Relaxed structures from a DFT study of Ce on B's site in Al7BN8 (Cm)

They can include metastable forms and reference structures, such as a clean host or a free molecule. Learned potentials proposed many of the starting structures, and made any amorphous part.

A periodic cell (Al105B14CeN120, charge -1, atomic moments summing to 1.4 μB), relaxed in r2SCAN with forces of up to 0.29 eV/Å left:
240
Lattice="9.7746 -9.1373 5.2844 -9.7746 -9.1373 -5.2844 4.8652 -9.1373 -10.5552" pbc="T T T"
N -1.656 -20.221 -13.377
N -1.657 -16.321 -13.374
Al -5.002 -16.663 -13.174
Al 0.03 -22.866 -13.122
Al 0.033 -13.672 -13.122
N 0.848 -21.366 -12.261
Ce -2.405 -18.273 -12.304
N 0.49 -18.269 -12.272
N -4.251 -15.23 -12.275
N 0.848 -15.173 -12.261
Al -2.404 -15.06 -12.279
N 2.987 -21.33 -10.667
N 2.985 -15.209 -10.666
N -1.932 -12.17 -10.665
Al -4.925 -15.231 -10.551
Al -0.04 -12.179 -10.551
N 3.108 -24.359 -10.531
Al 0.108 -21.315 -10.524
Al 4.873 -21.325 -10.539
N 3.079 -18.269 -10.532
N -1.783 -15.238 -10.533
Al 0.107 -15.225 -10.524
Al 4.871 -15.215 -10.539
N 3.108 -12.182 -10.531
Al 4.862 -9.134 -10.526
Al 0.062 -18.271 -10.409
N -1.744 -18.268 -10.089
Al 2.43 -10.697 -9.658
N 5.486 -25.897 -9.62
Al 2.469 -22.868 -9.635
N 5.49 -22.823 -9.62
N 0.655 -19.817 -9.594
Al 2.51 -19.784 -9.622
N 5.462 -19.813 -9.622
Al 2.51 -16.754 -9.621
N -4.317 -16.725 -9.62
N 0.654 -16.723 -9.595
N 5.462 -16.726 -9.623
N -4.29 -13.731 -9.642
Al -2.411 -13.725 -9.634
N 0.584 -13.672 -9.628
Al 2.468 -13.672 -9.634
N 5.49 -13.717 -9.621
N 0.565 -10.68 -9.643
N 5.486 -10.645 -9.618
Al -2.426 -16.674 -9.506
Al -4.83 -13.699 -7.862
Al -4.824 -10.665 -7.86
Al 4.771 -10.74 -7.889
N 3.012 -22.941 -7.798
Al 4.926 -22.835 -7.846
N 7.893 -22.578 -7.774
N 7.898 -19.887 -7.79
Al 0.051 -19.817 -7.834
Al 4.933 -19.777 -7.838
Al 9.814 -19.795 -7.842
N 3.027 -19.659 -7.779
N 3.026 -16.881 -7.778
Al 4.933 -16.763 -7.839
Al 0.051 -16.724 -7.833
N 7.898 -16.651 -7.788
Al 9.813 -16.745 -7.842
N 7.889 -13.959 -7.772
N -1.867 -13.825 -7.792
Al 0.042 -13.72 -7.847
Al 4.924 -13.706 -7.847
N 3.011 -13.599 -7.797
N 2.909 -10.872 -7.821
N -6.74 -10.78 -7.811
Al 0.077 -10.637 -7.848
N -1.848 -10.526 -7.796
N 2.909 -7.392 -7.817
N -1.873 -16.558 -7.7
N 0.641 -21.321 -6.968
Al 2.481 -21.307 -6.971
N 5.678 -21.303 -7.004
B 7.326 -21.279 -7.009
N 10.411 -21.302 -6.979
N 0.793 -18.27 -7.006
B 2.44 -18.269 -6.988
N 5.52 -18.27 -6.977
Al 7.356 -18.27 -6.965
N 10.572 -18.27 -6.999
B 7.326 -15.258 -7.007
N -4.089 -15.222 -6.995
B -2.443 -15.232 -6.955
N 0.641 -15.22 -6.968
Al 2.481 -15.232 -6.971
N 5.676 -15.236 -7.005
N 10.41 -15.236 -6.98
Al 7.368 -12.336 -6.991
B -7.315 -12.212 -7.02
N -4.233 -12.184 -7.011
Al -2.393 -12.175 -6.984
N 0.771 -12.197 -7.003
B 2.388 -12.184 -7.012
N 5.519 -12.175 -6.991
N -4.061 -9.132 -7.028
B -2.421 -9.132 -7.005
N 0.7 -9.132 -6.998
Al 2.593 -9.134 -6.974
N 5.008 -9.133 -7.029
N -6.792 -12.228 -5.502
N 2.961 -18.27 -5.394
N 12.73 -18.27 -5.376
N -1.927 -15.211 -5.356
N 7.842 -15.232 -5.379
N 2.945 -12.17 -5.401
N -1.866 -9.132 -5.423
N 2.948 -6.093 -5.399
Al 4.862 -18.269 -5.262
Al -0.026 -15.223 -5.255
Al 9.735 -15.224 -5.266
Al -4.889 -12.176 -5.293
N -1.764 -12.195 -5.255
Al 4.847 -12.169 -5.266
Al -4.733 -9.133 -5.27
Al 0.03 -9.132 -5.288
N 3.122 -21.315 -5.247
Al 4.999 -21.313 -5.247
Al 0.109 -18.27 -5.245
N 7.991 -18.269 -5.243
Al 9.859 -18.269 -5.249
N 3.121 -15.223 -5.247
Al 4.999 -15.225 -5.248
Al 0.102 -12.195 -5.25
N 7.993 -12.167 -5.247
N -6.628 -9.134 -5.245
N 2.986 -9.133 -5.161
Al 4.833 -9.131 -5.185
Al 0.102 -6.069 -5.25
Al -7.263 -10.723 -4.474
Al -7.263 -7.545 -4.474
Al 2.482 -19.823 -4.36
N 5.487 -19.766 -4.351
N 5.486 -16.772 -4.351
Al 2.482 -16.715 -4.361
N 10.34 -16.723 -4.358
Al 12.205 -16.707 -4.372
Al 2.481 -13.724 -4.371
N 5.484 -13.67 -4.358
N -4.2 -10.679 -4.418
Al -2.343 -10.675 -4.393
N -4.2 -7.586 -4.418
Al -2.343 -7.589 -4.393
Al 2.481 -4.538 -4.371
N 0.599 -19.814 -4.346
Al 7.368 -19.76 -4.348
Al -2.404 -16.777 -4.347
Al 7.367 -16.779 -4.347
N 0.599 -16.725 -4.346
N -4.302 -13.67 -4.345
Al -2.414 -13.663 -4.346
N 0.603 -13.729 -4.347
Al 7.364 -13.677 -4.349
N 10.361 -13.731 -4.344
N 5.455 -10.674 -4.337
N 0.555 -10.649 -4.334
Al 2.428 -10.647 -4.322
N 0.555 -7.615 -4.335
Al 2.428 -7.617 -4.325
N 0.603 -4.535 -4.347
Al 7.347 -10.728 -4.228
Al 0.069 -16.76 -2.566
Al 9.85 -16.764 -2.562
Al 4.951 -16.737 -2.576
Al 0.065 -13.689 -2.575
Al 4.944 -13.701 -2.578
Al 9.815 -13.682 -2.565
Al -4.706 -10.766 -2.648
Al 0.032 -10.663 -2.556
Al 4.917 -10.65 -2.554
Al 0.034 -7.6 -2.556
Al 4.917 -7.615 -2.553
Al -4.706 -7.498 -2.648
Al 0.067 -4.576 -2.574
N -1.85 -16.878 -2.507
N 7.925 -16.878 -2.51
N 3.035 -16.621 -2.529
N 3.024 -13.812 -2.538
N -1.846 -13.578 -2.511
N 7.906 -13.579 -2.507
N -1.885 -10.769 -2.51
N 3.006 -10.514 -2.486
N 3.009 -7.737 -2.494
N -1.884 -7.493 -2.51
N -1.844 -4.686 -2.511
N 3.026 -4.452 -2.54
N 7.902 -10.845 -2.418
N 0.661 -18.269 -1.692
Al 2.508 -18.268 -1.706
Al -2.389 -15.227 -1.702
N 0.808 -15.217 -1.738
B 2.46 -15.184 -1.736
N 5.54 -15.217 -1.726
Al 7.381 -15.227 -1.7
N 10.546 -15.204 -1.719
B 12.163 -15.217 -1.73
B -2.425 -12.218 -1.69
N 0.646 -12.176 -1.707
Al 2.487 -12.174 -1.697
N 5.686 -12.18 -1.71
B 7.33 -12.17 -1.672
Al -2.457 -9.131 -1.697
N 0.791 -9.132 -1.721
B 2.429 -9.136 -1.704
N 5.527 -9.133 -1.705
Al 7.372 -9.134 -1.68
N 0.646 -6.088 -1.704
Al 2.488 -6.086 -1.697
B -2.425 -6.047 -1.69
Al -2.389 -3.038 -1.702
N 0.808 -3.047 -1.737
N 2.984 -15.175 -0.216
N 7.848 -12.19 -0.071
N 2.967 -9.132 -0.107
Al 0.119 -15.217 0.018
Al 4.886 -15.225 -0.007
N 8.011 -15.206 0.029
N 3.122 -12.166 0.031
Al 4.998 -12.177 0.04
Al 9.749 -12.179 0.029
Al 0.102 -9.132 0.028
Al 4.868 -9.133 0.016
N 8.005 -9.133 0.049
N 3.121 -6.099 0.032
Al 4.997 -6.087 0.039
Al 0.118 -3.049 0.018
Al 2.507 -13.665 0.917
N 5.474 -13.732 0.94
Al 7.362 -13.738 0.938
Al 2.483 -10.677 0.924
N 5.489 -10.628 0.937
Al 7.371 -10.626 0.938
Al 2.483 -7.588 0.926
N 5.488 -7.636 0.936
Al 2.507 -4.6 0.919
Al 9.844 -10.641 2.719
N 7.925 -10.525 2.778
B 7.339 -9.132 3.574

A periodic cell (Al105B14CeN120, charge -2, atomic moments summing to 0.9 μB), relaxed in r2SCAN with forces of up to 0.26 eV/Å left:
240
Lattice="9.7746 -9.1373 5.2844 -9.7746 -9.1373 -5.2844 4.8652 -9.1373 -10.5552" pbc="T T T"
Al -4.902 -18.269 -15.816
N -1.646 -16.325 -13.378
N -1.668 -20.183 -13.348
Al -4.987 -16.667 -13.164
Al 0.036 -22.883 -13.137
Al 0.05 -13.671 -13.136
N 0.846 -21.374 -12.269
N 0.49 -18.27 -12.279
Ce -2.358 -18.245 -12.322
N -4.246 -15.233 -12.264
N 0.859 -15.175 -12.271
Al -2.402 -15.054 -12.281
N 2.992 -21.336 -10.676
N 2.999 -15.215 -10.681
N -1.918 -12.17 -10.673
Al -0.029 -12.18 -10.56
N 3.117 -24.365 -10.538
Al 0.105 -21.326 -10.529
Al 4.879 -21.336 -10.544
N 3.078 -18.28 -10.542
N -1.769 -15.254 -10.542
Al -4.945 -15.24 -10.519
Al 0.12 -15.228 -10.533
N 3.109 -12.179 -10.537
Al 0.076 -18.278 -10.412
N -1.747 -18.286 -10.127
N -4.28 -16.759 -9.65
N 5.466 -16.736 -9.651
N -4.268 -13.727 -9.658
Al 2.433 -10.696 -9.662
N 5.504 -25.899 -9.615
Al 2.465 -22.874 -9.647
N 5.504 -22.831 -9.624
N 0.655 -19.822 -9.6
Al 2.513 -19.794 -9.627
N 5.462 -19.825 -9.625
Al 2.522 -16.761 -9.636
N 0.663 -16.73 -9.604
Al -2.4 -13.731 -9.639
N 0.597 -13.677 -9.638
Al 2.48 -13.675 -9.649
N 5.491 -13.724 -9.649
N 0.569 -10.682 -9.648
N 5.49 -10.642 -9.617
Al -2.407 -16.683 -9.496
Al 4.944 -16.769 -7.863
Al 9.814 -16.746 -7.854
Al -4.878 -13.755 -7.891
Al 0.061 -13.724 -7.855
Al 4.937 -13.71 -7.872
Al -4.824 -10.689 -7.867
Al 4.79 -10.741 -7.883
Al 0.062 -10.644 -7.853
N 3.023 -22.941 -7.829
Al 4.932 -22.844 -7.848
N 7.908 -22.583 -7.78
N 7.905 -19.89 -7.784
Al 0.058 -19.822 -7.83
Al 4.939 -19.783 -7.841
Al 9.82 -19.794 -7.849
N 3.031 -19.671 -7.784
N 3.036 -16.883 -7.796
Al 0.075 -16.73 -7.834
N 7.901 -16.666 -7.847
N 7.897 -13.951 -7.84
N -1.841 -13.843 -7.801
N 3.022 -13.596 -7.813
N 2.924 -10.851 -7.822
N -6.738 -10.746 -7.813
N -1.853 -10.578 -7.798
N 2.926 -7.43 -7.846
N -1.84 -16.566 -7.704
B 7.338 -15.264 -7.059
N 0.646 -21.335 -6.981
Al 2.482 -21.329 -6.973
N 5.688 -21.308 -7.012
B 7.337 -21.277 -7.008
N 10.424 -21.303 -6.989
N 0.812 -18.276 -7.009
B 2.453 -18.281 -6.992
N 5.527 -18.272 -6.992
Al 7.364 -18.256 -6.969
N 10.578 -18.271 -7.003
N -4.041 -15.23 -6.992
B -2.423 -15.236 -6.962
N 0.665 -15.222 -6.974
Al 2.504 -15.234 -6.979
N 5.67 -15.24 -7.045
N 10.412 -15.243 -6.979
Al 7.379 -12.362 -6.995
B -7.318 -12.191 -7.025
N -4.243 -12.224 -7.032
Al -2.403 -12.212 -6.996
N 0.791 -12.197 -7.011
B 2.403 -12.181 -7.018
N 5.532 -12.185 -7.006
N -4.078 -9.163 -7.024
B -2.419 -9.166 -7
N 0.677 -9.132 -7.011
Al 2.543 -9.125 -6.976
N 5.109 -9.14 -7.023
N 7.827 -15.242 -5.534
N -6.789 -12.217 -5.492
N 2.937 -6.099 -5.499
N 2.979 -18.276 -5.404
N 12.741 -18.273 -5.377
N -1.897 -15.219 -5.353
N 2.968 -12.172 -5.407
N -1.866 -9.165 -5.399
N 3.129 -21.334 -5.25
Al 5.005 -21.319 -5.254
Al 4.886 -18.268 -5.27
Al 9.851 -18.272 -5.256
Al -0.002 -15.228 -5.261
N 3.142 -15.228 -5.257
Al 5.03 -15.229 -5.266
Al 9.702 -15.229 -5.258
Al -4.884 -12.197 -5.313
N -1.757 -12.212 -5.266
Al 0.109 -12.202 -5.259
Al 4.878 -12.184 -5.276
Al -4.73 -9.145 -5.269
Al 0.028 -9.137 -5.292
Al 0.114 -6.077 -5.271
Al 0.12 -18.273 -5.249
N 7.987 -18.25 -5.241
N 7.994 -12.192 -5.245
N -6.636 -9.132 -5.214
N 2.992 -9.123 -5.179
Al 4.831 -9.144 -5.188
Al -7.262 -10.737 -4.471
Al -7.25 -7.519 -4.49
N 0.613 -19.816 -4.353
Al 2.497 -19.834 -4.365
N 5.49 -19.772 -4.359
Al 7.372 -19.751 -4.35
N 5.501 -16.772 -4.36
N 0.622 -16.729 -4.35
Al 2.508 -16.721 -4.365
N 10.341 -16.735 -4.371
Al 12.199 -16.712 -4.385
N -4.287 -13.683 -4.355
Al -2.403 -13.676 -4.353
N 0.622 -13.733 -4.353
Al 2.503 -13.731 -4.38
N 5.504 -13.677 -4.365
N 10.365 -13.73 -4.358
N -4.204 -10.699 -4.423
Al -2.344 -10.697 -4.396
N -4.19 -7.591 -4.431
Al -2.327 -7.59 -4.428
Al 2.509 -4.583 -4.359
N 0.616 -4.545 -4.36
Al -2.396 -16.776 -4.35
Al 7.404 -16.709 -4.318
Al 7.407 -13.761 -4.311
N 0.565 -10.658 -4.344
N 5.476 -10.679 -4.349
Al 2.437 -10.646 -4.335
N 0.569 -7.622 -4.35
Al 2.46 -7.582 -4.31
Al 7.367 -10.756 -4.21
Al -4.7 -10.774 -2.654
Al -4.682 -7.495 -2.664
Al 0.08 -16.76 -2.573
Al 9.801 -16.755 -2.583
Al 4.982 -16.745 -2.583
Al 0.076 -13.699 -2.582
Al 4.977 -13.702 -2.585
Al 9.78 -13.703 -2.582
Al 0.035 -10.684 -2.567
Al 4.926 -10.635 -2.56
Al 0.054 -7.614 -2.573
Al 4.873 -7.573 -2.589
Al 0.09 -4.578 -2.588
N 7.9 -17.008 -2.457
N -1.84 -16.877 -2.51
N 3.053 -16.62 -2.525
N 3.045 -13.818 -2.548
N -1.838 -13.587 -2.517
N -1.887 -10.787 -2.514
N 3.016 -10.573 -2.513
N 2.972 -7.874 -2.458
N -1.879 -7.5 -2.528
N -1.831 -4.693 -2.525
N 2.987 -4.341 -2.509
N 7.887 -13.442 -2.439
N 7.914 -10.795 -2.408
Al 7.429 -15.225 -1.809
Al 2.539 -6.101 -1.803
N 0.67 -18.264 -1.694
Al 2.518 -18.259 -1.699
Al -2.391 -15.232 -1.704
N 0.824 -15.222 -1.74
B 2.484 -15.19 -1.75
N 5.568 -15.22 -1.744
N 10.552 -15.216 -1.741
B 12.167 -15.229 -1.749
B -2.42 -12.222 -1.696
N 0.653 -12.191 -1.71
Al 2.499 -12.197 -1.7
N 5.68 -12.156 -1.712
B 7.349 -12.15 -1.666
N 0.777 -9.165 -1.729
B 2.43 -9.17 -1.711
Al -2.447 -9.138 -1.711
N 5.522 -9.104 -1.723
Al 7.366 -9.113 -1.676
N 0.672 -6.098 -1.735
B -2.408 -6.048 -1.709
Al -2.375 -3.041 -1.715
N 0.794 -3.029 -1.738
N 3.009 -15.168 -0.227
N 2.967 -9.165 -0.108
Al 0.125 -15.221 0.016
Al 4.922 -15.223 -0.031
N 8.021 -15.211 -0.022
N 3.127 -12.171 0.032
Al 5.006 -12.172 0.032
N 7.86 -12.168 -0.047
Al 9.763 -12.187 0.021
Al 0.103 -9.149 0.016
Al 4.868 -9.13 -0.002
N 8.017 -9.126 0.05
Al 0.028 -6.086 -0.019
N 3.133 -6.111 -0.029
Al 5.009 -6.097 0.02
Al 0.118 -3.045 0.011
Al 2.52 -13.666 0.914
N 5.49 -13.731 0.928
Al 7.383 -13.746 0.907
Al 2.486 -10.687 0.93
N 5.493 -10.623 0.93
Al 7.376 -10.616 0.939
Al 2.49 -7.598 0.876
N 5.5 -7.639 0.928
Al 2.51 -4.617 0.867
Al 9.851 -10.634 2.71
N 7.93 -10.515 2.778
B 7.347 -9.137 3.571

A periodic cell (Al105B14CeN120, atomic moments summing to 0.9 μB), relaxed in r2SCAN with forces of up to 0.14 eV/Å left:
240
Lattice="9.7746 -9.1373 5.2844 -9.7746 -9.1373 -5.2844 4.8652 -9.1373 -10.5552" pbc="T T T"
N -1.661 -20.21 -13.375
N -1.658 -16.334 -13.378
Al -4.987 -16.672 -13.165
Al 0.039 -22.88 -13.126
Al 0.04 -13.669 -13.127
N 0.848 -21.374 -12.262
Ce -2.35 -18.272 -12.338
N 0.478 -18.273 -12.273
N -4.245 -15.233 -12.277
N 0.849 -15.174 -12.262
Al -2.4 -15.057 -12.285
N 2.984 -21.336 -10.665
N 2.984 -15.214 -10.665
N -1.93 -12.177 -10.666
Al -4.919 -15.238 -10.556
Al -0.038 -12.181 -10.552
N 3.113 -24.366 -10.528
Al 0.112 -21.323 -10.524
Al 4.872 -21.328 -10.542
N 3.078 -18.275 -10.535
N -1.781 -15.252 -10.541
Al 0.112 -15.227 -10.524
Al 4.872 -15.222 -10.542
N 3.112 -12.184 -10.529
Al 4.865 -9.138 -10.529
Al 0.061 -18.275 -10.407
N -1.768 -18.275 -10.125
Al 2.432 -10.702 -9.658
N 5.493 -25.904 -9.615
Al 2.47 -22.877 -9.635
N 5.492 -22.825 -9.623
N 0.649 -19.818 -9.596
Al 2.509 -19.788 -9.623
N 5.463 -19.818 -9.626
Al 2.509 -16.762 -9.623
N -4.305 -16.736 -9.626
N 0.649 -16.732 -9.595
N 5.463 -16.732 -9.626
N -4.287 -13.742 -9.644
Al -2.407 -13.733 -9.637
N 0.586 -13.675 -9.628
Al 2.469 -13.674 -9.636
N 5.492 -13.726 -9.623
N 0.567 -10.683 -9.641
N 5.491 -10.648 -9.616
Al -2.417 -16.673 -9.494
Al 4.93 -22.84 -7.85
Al -4.826 -13.703 -7.865
Al 4.929 -13.711 -7.851
Al -4.821 -10.672 -7.864
Al 4.788 -10.741 -7.881
N 3.015 -22.954 -7.797
N 7.899 -22.581 -7.78
N 7.9 -19.891 -7.792
Al 0.06 -19.823 -7.828
Al 4.935 -19.781 -7.841
Al 9.817 -19.799 -7.844
N 3.026 -19.669 -7.781
N 3.026 -16.881 -7.781
Al 4.935 -16.769 -7.841
Al 9.817 -16.751 -7.844
Al 0.06 -16.728 -7.828
N 7.9 -16.658 -7.791
N 7.897 -13.966 -7.779
N -1.862 -13.831 -7.796
Al 0.047 -13.723 -7.848
N 3.014 -13.596 -7.798
N 2.922 -10.854 -7.817
N -6.737 -10.782 -7.809
Al 0.066 -10.644 -7.85
N -1.854 -10.532 -7.797
N 2.923 -7.422 -7.817
N -1.863 -16.569 -7.697
N 0.645 -21.329 -6.969
Al 2.484 -21.317 -6.969
N 5.68 -21.309 -7.008
B 7.328 -21.283 -7.012
N 10.415 -21.304 -6.979
N 0.798 -18.275 -7.004
B 2.442 -18.275 -6.988
N 5.522 -18.275 -6.98
Al 7.357 -18.275 -6.965
N 10.578 -18.275 -6.998
B 7.328 -15.266 -7.012
N -4.085 -15.229 -7.001
B -2.438 -15.236 -6.954
N 0.645 -15.222 -6.969
Al 2.484 -15.233 -6.969
N 5.68 -15.241 -7.008
N 10.414 -15.245 -6.979
Al 7.373 -12.351 -6.998
B -7.313 -12.224 -7.023
N -4.231 -12.191 -7.014
Al -2.393 -12.184 -6.986
N 0.78 -12.197 -7.005
B 2.394 -12.184 -7.012
N 5.527 -12.181 -6.994
N -4.07 -9.137 -7.029
B -2.426 -9.137 -7.008
N 0.679 -9.138 -6.999
Al 2.548 -9.138 -6.973
N 5.109 -9.138 -7.014
N -6.784 -12.245 -5.506
N 2.963 -18.274 -5.395
N 12.734 -18.275 -5.367
N -1.924 -15.217 -5.357
N 7.844 -15.236 -5.382
N 2.951 -12.173 -5.397
N -1.873 -9.138 -5.426
N 2.952 -6.101 -5.397
Al 4.865 -18.275 -5.266
Al 9.861 -18.275 -5.251
Al -0.022 -15.227 -5.257
Al 9.736 -15.232 -5.268
Al -4.881 -12.188 -5.298
N -1.76 -12.201 -5.26
Al 0.105 -12.199 -5.252
Al 4.854 -12.174 -5.272
N 7.995 -12.162 -5.255
Al -4.732 -9.138 -5.267
Al 0.017 -9.138 -5.288
Al 0.104 -6.076 -5.252
N 3.126 -21.321 -5.248
Al 5.003 -21.32 -5.249
Al 0.115 -18.275 -5.241
N 7.993 -18.275 -5.244
N 3.126 -15.228 -5.248
Al 5.003 -15.229 -5.249
N -6.636 -9.138 -5.22
N 2.991 -9.137 -5.179
Al 4.83 -9.137 -5.18
Al -7.263 -10.749 -4.491
Al -7.261 -7.525 -4.493
Al 2.486 -19.829 -4.361
N 5.486 -19.773 -4.354
Al 7.367 -19.765 -4.351
N 5.486 -16.776 -4.354
Al 7.367 -16.785 -4.351
Al 2.485 -16.72 -4.361
N 10.342 -16.729 -4.356
Al 12.206 -16.711 -4.374
Al 2.481 -13.732 -4.375
N 5.487 -13.669 -4.36
Al 7.367 -13.68 -4.354
N -4.201 -10.688 -4.421
Al -2.343 -10.683 -4.399
N -4.2 -7.587 -4.423
Al -2.342 -7.592 -4.4
Al 2.482 -4.542 -4.375
N 0.603 -19.822 -4.346
Al -2.4 -16.783 -4.346
N 0.603 -16.728 -4.346
N -4.296 -13.679 -4.347
Al -2.409 -13.667 -4.348
N 0.604 -13.733 -4.348
N 10.361 -13.738 -4.344
N 0.555 -10.651 -4.338
N 5.469 -10.676 -4.342
Al 2.426 -10.649 -4.331
N 0.555 -7.624 -4.338
Al 2.426 -7.626 -4.332
N 0.605 -4.542 -4.348
Al 7.357 -10.739 -4.213
Al -4.696 -10.777 -2.653
Al -4.693 -7.495 -2.655
Al 0.073 -16.765 -2.567
Al 9.841 -16.769 -2.565
Al 4.954 -16.739 -2.579
Al 0.069 -13.693 -2.575
Al 4.949 -13.707 -2.581
Al 9.821 -13.69 -2.564
Al 0.032 -10.668 -2.559
Al 4.927 -10.649 -2.555
Al 0.033 -7.606 -2.559
Al 4.927 -7.624 -2.554
Al 0.069 -4.582 -2.575
N -1.846 -16.883 -2.505
N 7.92 -16.88 -2.512
N 3.037 -16.63 -2.524
N 3.03 -13.808 -2.545
N -1.843 -13.585 -2.51
N 7.912 -13.581 -2.512
N -1.89 -10.772 -2.514
N 3.015 -10.532 -2.505
N 3.015 -7.742 -2.505
N -1.889 -7.502 -2.514
N -1.843 -4.69 -2.511
N 3.03 -4.467 -2.545
N 7.911 -10.843 -2.414
N 0.663 -18.275 -1.692
Al 2.508 -18.275 -1.698
Al -2.386 -15.234 -1.699
N 0.814 -15.222 -1.737
B 2.461 -15.188 -1.74
N 5.543 -15.22 -1.731
Al 7.382 -15.228 -1.702
N 10.554 -15.216 -1.721
B 12.169 -15.228 -1.727
B -2.424 -12.228 -1.69
N 0.646 -12.178 -1.708
Al 2.487 -12.178 -1.699
N 5.689 -12.182 -1.717
B 7.336 -12.176 -1.67
Al -2.458 -9.137 -1.698
N 0.8 -9.137 -1.727
B 2.436 -9.137 -1.706
N 5.535 -9.137 -1.704
Al 7.378 -9.138 -1.671
N 0.646 -6.096 -1.708
Al 2.487 -6.096 -1.699
B -2.423 -6.046 -1.69
N 0.814 -3.053 -1.737
Al -2.386 -3.041 -1.7
N 2.991 -15.166 -0.223
N 7.851 -12.194 -0.073
N 2.97 -9.137 -0.115
Al 0.122 -15.22 0.02
Al 4.894 -15.223 -0.014
N 8.015 -15.211 0.024
N 3.125 -12.166 0.026
Al 5.001 -12.178 0.035
Al 9.753 -12.185 0.028
Al 0.104 -9.138 0.023
Al 4.872 -9.137 0.015
N 3.125 -6.109 0.026
Al 5.001 -6.096 0.036
Al 0.121 -3.056 0.019
N 8.012 -9.137 0.053
Al 2.509 -13.659 0.913
N 5.479 -13.732 0.937
Al 7.366 -13.745 0.936
Al 2.484 -10.681 0.922
N 5.493 -10.633 0.935
Al 7.374 -10.629 0.938
Al 2.484 -7.594 0.922
N 5.493 -7.642 0.935
Al 2.508 -4.616 0.914
Al 9.848 -10.648 2.717
N 7.929 -10.529 2.779
B 7.343 -9.137 3.574

A periodic cell (Al42B5CeN48, charge +1), relaxed in HSE06:
96
Lattice="9.7657 0 0.0055 4.8829 -9.1373 0.0027 -0.0177 0 -10.5579" pbc="T T T"
Al 0.012 -0.001 -10.55
Al 5.012 -6.08 -10.544
N 12.913 -6.098 -10.542
Al 9.895 -3.061 -10.541
N 8.03 -3.043 -10.545
N 3.115 -0.001 -10.483
Al 5.008 -0.002 -10.549
Al 7.376 -7.531 -9.764
Al 2.494 -1.609 -9.767
N 10.41 -7.585 -9.704
Al 12.26 -7.593 -9.701
N 5.527 -1.556 -9.708
Al 7.377 -1.548 -9.704
N 5.494 -7.631 -9.615
Al 2.492 -4.634 -9.645
N 10.375 -4.597 -9.618
N 5.493 -4.543 -9.621
Al 7.375 -4.506 -9.642
N 10.377 -1.509 -9.613
N 3.213 -1.849 -8.051
N 8.096 -7.29 -8.049
Al 4.796 -7.559 -7.88
Al 9.97 -7.503 -7.927
Al 4.942 -4.603 -7.853
Al 5.088 -1.637 -7.93
Al 9.679 -1.581 -7.878
N 12.673 -7.492 -7.81
N 3.034 -4.809 -7.792
Al 9.826 -4.538 -7.85
N 7.918 -4.332 -7.788
N 7.789 -1.648 -7.813
Ce 7.486 -9.136 -7.057
N 5.545 -6.125 -7.001
B 12.206 -6.09 -6.996
N 10.607 -6.04 -6.981
Al 7.382 -5.934 -6.999
Al 2.499 -3.206 -7.003
N 5.724 -3.101 -6.985
B 7.323 -3.05 -6.998
N 10.428 -3.015 -6.999
N 0.407 -0.002 -7.012
N 5.349 -0.002 -6.995
Al 7.314 -0.001 -6.97
N 12.76 -6.099 -5.402
N 7.878 -3.041 -5.405
Al 4.889 -6.104 -5.274
N 7.998 -6.114 -5.264
N 3.115 -3.025 -5.268
Al 9.772 -3.036 -5.272
Al 9.886 -6.081 -5.245
Al 5.003 -3.059 -5.248
N 7.883 -0.002 -5.219
Al 9.741 -0.001 -5.188
Al 4.981 -0.001 -5.129
N 3.108 -0.002 -4.941
N 5.502 -4.607 -4.365
Al 7.384 -4.59 -4.372
Al 2.501 -4.549 -4.375
N 10.385 -4.533 -4.363
N 5.484 -7.607 -4.344
N 10.402 -7.587 -4.315
Al 12.258 -7.612 -4.326
N 5.52 -1.553 -4.319
Al 7.375 -1.528 -4.328
N 10.367 -1.533 -4.342
Al 7.371 -7.53 -4.22
Al 2.488 -1.61 -4.223
Al 4.96 -7.626 -2.553
Al 4.969 -4.568 -2.587
Al 9.852 -4.573 -2.585
Al 9.844 -1.514 -2.55
N 12.816 -7.751 -2.498
Al 9.854 -7.583 -2.546
N 7.935 -4.688 -2.544
N 3.052 -4.453 -2.547
Al 4.971 -1.557 -2.549
N 7.935 -1.39 -2.501
N 7.935 -7.439 -2.432
N 3.052 -1.702 -2.434
N 5.721 -6.088 -1.736
B 7.365 -6.056 -1.713
N 10.451 -6.068 -1.712
Al 12.286 -6.086 -1.705
B 2.482 -3.085 -1.716
N 5.569 -3.071 -1.715
Al 7.404 -3.054 -1.708
N 10.604 -3.052 -1.733
N 0.689 -0.001 -1.706
Al 2.524 -0.001 -1.686
N 5.716 -0.001 -1.744
B 7.359 -0.002 -1.725
N 7.874 -6.016 -0.183
N 2.991 -3.125 -0.186
N 7.902 -0.002 -0.14
Al 9.775 -6.071 -0.012
Al 4.892 -3.071 -0.015
